With LAK on r²SCAN geometries, we obtain for an O atom (bonded to 2 In, 1 Ga and 1 Zn at 1.81 to 2.42 Å) in amorphous InGaZnO4 of low density (5.53 g/cm³) (defect-free, quenched sample 5) (remark: such values missed their lab check; a learned potential made the glass) a C_Q(¹⁷O) of 2.12 MHz.